{"formula": "hydroxylated α-Al2O3(0001), with 15.3 bridging OH per nm²", "case": "reaction O-H* + In(NMe2)3 → O-In(NMe2)2* + HNMe2 (first ligand exchange), 1.37 nm² cell", "xc": "r2SCAN+rVV10", "calculated band gap of the thin slab before the reaction step (surface states included) [eV]": 4.97, "calculated electronic gap of the thin slab model with its surface states in the TS structure [eV]": 3.80, "calculated E_gap (thin slab, incl. surface states, after reaction, any gas product removed) [eV]": 3.38}
{"formula": "hydroxylated (101) face of α-cristobalite SiO₂ with 4.9 OH nm⁻² present as single silanols", "case": "band of the O-H stretch of OH bonded to Hf and Si (one mode per cell) at the reacting site after the step O-Hf(OMe)3* → O-HfH(OMe)2* + H2C=O (earlier: Hf(OMe)4 monomer binds at O-H and loses OMe as MeOH), 1.6 nm² cell", "xc": "PBEsol", "remark": "another conformer than in r2SCAN+rVV10; the product may have lower forms", "mean bond distance of the stretching bonds [Å]": 0.982}